Computed values

Within r²SCAN, intermetallic Ca3Ni2Sn3 in Cmcm is found to have a shortest Ni–Sn bond length of 2.56 Å, a shortest Ca–Sn bond length of 3.14 Å and a shortest Ca–Ni bond length of 3.18 Å. Within r2SCAN+rVV10, C3HO6Tb in Pnma is found to have a shortest H–C bond length of 1.09 Å, a shortest C–O bond length of 1.24 Å and a shortest Tb–O bond length of 2.39 Å. Within r²SCAN, the dysprosium cobalt germanide DyCoGe in Pnma is found to have a shortest Co–Ge bond length of 2.45 Å and a shortest Dy–Co bond length of 2.85 Å. Within r2SCAN+rVV10, Pd2PtTe6 in C2/m is found to have a shortest Pt–Te bond length of 2.68 Å and a shortest Pd–Te bond length of 2.69 Å.